{"compound": "cubic scandium antimonide (100)/cubic gallium nitride (110) interface", "method": "r2SCAN+rVV10 with HSE06 band edges", "remark": "this method failed a lab check: a barrier's change between two metals on one substrate", "E_c − E_F at the interface [eV]": 0.774, "E_F − E_v at the interface [eV]": 2.23}
{"compound": "1T'-MoTe2(001)/β-Ba2TiO4(010) interface", "method": "r2SCAN+rVV10 with HSE06 band edges", "remark": "this method failed a lab check: a barrier's change between two metals on one substrate", "E_c − E_F at the interface [eV]": 4.47, "E_F − E_v at the interface [eV]": 1.29}